Computed values

Vacancy-mediated molybdenum diffusion in purple gold (AuAl$_2$) in Fm-3m (on the Al sublattice, in a pair with one Al vacancy) was studied in PBEsol on r2SCAN geometries, where its Mo magnetic moment at the saddle point equals 1.48 Bohr magnetons.